DFT results

According to transition-state theory on optB88-vdW//r2SCAN+rVV10, the reaction Si-H* + Hf(NMe2)4 → Si-Hf(NMe2)3* + HNMe2 (Hf(NMe2)4 = tetrakis(dimethylamido)hafnium) at a full inhibitor layer of butylphosphonic acid (bound by BuPO3H2 + H* → PC4H10O3* + H2; 5.1 per nm²), less one molecule per cell, on Si(100)-(2×1), with one H on each dimer atom (1.18 nm² cell, gas at 10 Pa) (remark: not checked against measurements; a structure isn't fully relaxed; a surface atom is drawn up, over an unknown barrier; from a constrained structure, not a true saddle; its electronic state is in doubt; other bonds change too; with estimated vibrations) has a log10 of the first-order rate constant for reaction of the adsorbed species, in s⁻¹, at 250 °C of -55.7.

According to transition-state theory on optB88-vdW//r2SCAN+rVV10, tetrakis(dimethylamido)hafnium adsorbed on OH-covered m-HfO₂(-111) (terminal hydroxyls: 2.3 nm⁻², bridging hydroxyls: 2.3 nm⁻²) (1.31 nm² cell) (remark: not checked against measurements) has an Arrhenius activation energy of molecular desorption at 250 °C of 2.61 eV, a 150 °C rate constant for desorption as the intact molecule, as log10(k/s⁻¹) of -5.8, a 250 °C rate constant for desorption as the intact molecule, as log10(k/s⁻¹) of 0.2, a 350 °C rate constant for desorption as the intact molecule, as log10(k/s⁻¹) of 4.2 and a 450 °C rate constant for desorption as the intact molecule, as log10(k/s⁻¹) of 7.1.